Computed values

GLLB-SC predicts that ordered W₀.₅Mo₀.₅SSe [#156] has a conduction-band effective mass of 0.53 m0.
vdW-DF-C09 gives SnTiSr₂O₆ [#123] a conduction-band effective mass of 0.64 m0.
MS2 gives AlSc₂N₃ [#71] ((001) in-plane biaxial strain of +1%, no out-of-plane cell relaxation) (remark: doubtful) a conduction-band effective mass of 0.34 m0.
WC predicts that ZnSiCl₆ [#148] has a conduction-band effective mass of 0.52 m0.
PBE predicts that beta-Zn2V2O7 [C2/m] (remark: doubtful) has a conduction-band effective mass of 1.37 m0.
GLLB-SC predicts that Tl₃NSe₃ [#160] has a conduction-band effective mass of 0.35 m0.
GFN1-xTB (tight binding) gives InB5N6 [P-62m] (remark: doubtful: it relaxed to a cell whose proportions differ from the given one's by over 8%) a conduction-band effective mass of 1.16 m0.
rev-vdW-DF2 gives NbOCl₃ [#136] a conduction-band effective mass of 1.11 m0.
PBE predicts that ordered Sc₀.₂₅Ga₀.₅Al₀.₂₅N [#6] has a conduction-band effective mass of 0.27 m0.
PBEsol predicts that VBi₂AsO₈ [#82] (under biaxial strain of +0.8% in the (110) plane) (remark: doubtful) has a conduction-band effective mass of 2.31 m0.
optB88-vdW gives BaTeF₆ [#43] a conduction-band effective mass of 3.67 m0.
PBEsol gives Mg₂Na₂CS [#99] a conduction-band effective mass of 0.17 m0.
PBEsol predicts that Mg₂GeO₂Se₂ [#8] has a conduction-band effective mass of 0.27 m0.
PBEsol gives orthorhombic ZnSiN₂ [#33] (ε = -3% along [001], all other strain components zero) a conduction-band effective mass of 0.35 m0.
optB86b-vdW predicts that NaSb₂NbO₆ [#99] has a conduction-band effective mass of 0.56 m0.
PBE+D3(BJ) predicts that ordered WSe₁.₇₅Te₀.₂₅ [#156] (under biaxial strain of +2% in the (0001) plane) has a conduction-band effective mass of 0.47 m0.
LDA predicts that ordered Sn₀.₅Ge₀.₅S [#31] (remark: doubtful) has a conduction-band effective mass of 0.24 m0.
PBEsol predicts that Cu₂CaO₄ [#88] (under biaxial strain of -3% in the (001) plane) has a conduction-band effective mass of 2.48 m0.
r2SCAN predicts that Li₂GeMoO₆ [#148] (6 GPa) (remark: doubtful) has a conduction-band effective mass of 1.60 m0.
r2SCAN predicts that Cs4Pb3GeBr12 [Im-3m] has a conduction-band effective mass of 0.21 m0.
PW91 predicts that Al₃GaIn₂P₆ [#8] (remark: doubtful) has a conduction-band effective mass of 0.35 m0.
GLLB-SC predicts that ordered Ge₁.₅Si₁.₅N₄ [#44] (under biaxial strain of -2% in the (001) plane) has a conduction-band effective mass of 0.38 m0.
LDA gives AlGa₂N₃ [#156] (under +6.75% shear between [11̄00] and [0001]) a conduction-band effective mass of 0.20 m0.
optB88-vdW predicts that ordered MoS₁.₅Se₀.₅ [#11] (+1.5% axial strain in the [010] direction) (remark: doubtful) has a conduction-band effective mass of 0.84 m0.
non-SCC DFTB+LJ (tight binding) gives hexagonal BN (ε = +2.4% along [112̄0], all other strain components zero) a conduction-band effective mass of 0.60 m0.
SCAN gives SnGe3Se3Te [Pm] (+3.6% shear strain between [100] and [010]) (remark: doubtful) a conduction-band effective mass of 0.23 m0.
PBEsol+D3(BJ) gives HgZnS2 [Cm] a conduction-band effective mass of 0.09 m0.
PBEsol+U gives TaNb2VO10 [Pm] (remark: doubtful: the differences between the cells may be largely numerical noise or rounding) a conduction-band effective mass of 1.46 m0.
WC predicts that In₂Cu₃ScO₆ [#12] (under biaxial strain of -0.8% in the (001) plane) has a conduction-band effective mass of 0.58 m0.
LDA gives GaAl2As3 [Imm2] (remark: doubtful) a conduction-band effective mass of 0.32 m0.
rVV10 predicts that GeSb₂S₄ [#160] (remark: doubtful: the gap is so narrow that the bands may be inverted) has a conduction-band effective mass of 2.85 m0.
r2SCAN gives ordered AlP₀.₂₅As₀.₅Sb₀.₂₅ [#25] (under biaxial strain of +3% in the (001) plane) a conduction-band effective mass of 0.32 m0.